According to PBEsol, Ag2 Al9 Cu1 (P3̄m1) has a lowest optical phonon at the zone centre (negative if imaginary) of 47.89 cm⁻¹, a resistivity from phonons at 300 K (in the basal plane) of 8.717 μΩ cm, a resistivity from phonons at 300 K (along c) of 8.809 μΩ cm, an electron-phonon coupling constant λ of 0.621 and an electrons' mean free path at 300 K of 8.367 nm.
At the PET-OMat-S (machine-learned potential) level, Al7 Mg1 Y2 (P4̄m2) shows a lowest optical phonon at the zone centre (negative if imaginary) of 46.10 cm⁻¹.
According to PBEsol, zinc blende GaN (F4̄3m) (ε_biax = -1.2% in the (110) plane) has a lowest optical phonon at the zone centre (negative if imaginary) of 543.6 cm⁻¹, a mean electronic relative permittivity of 5.845 and a long-wavelength refractive index (mean over directions) of 2.418. As measured, unstrained GaN (sphalerite, F-43m) has a refractive index of 2.3 (298 K, average between LO phonon and gap (n infinity)). As measured, unstrained GaN (zinc blende, F-43m) has an electronic permittivity of 5.35 (single crystal, 300 K).
At the PET-OMat-S (machine-learned potential) level, Co2 V1 Zn1 (Fm3̄m) shows a lowest optical phonon at the zone centre (negative if imaginary) of 214.9 cm⁻¹.
According to PBEsol+SOC, Ba4 Br1 I1 P2 (P2/m) has a lowest optical phonon at the zone centre (negative if imaginary) of 46.74 cm⁻¹.
At the r²SCAN level, C1 In1 Lu1 Ti2 (P4/mmm) (using the ScTi₂InC cell parameters) shows a lowest optical phonon at the zone centre (negative if imaginary) of 119.2 cm⁻¹.
At the rVV10 level, As6 Pb1 Sn5 (Cm) shows a lowest optical phonon at the zone centre (negative if imaginary) of 33.57 cm⁻¹.
At the rVV10 level, Al1 Li1 Se2 (P4̄m2) shows a lowest optical phonon at the zone centre (negative if imaginary) of 119.8 cm⁻¹.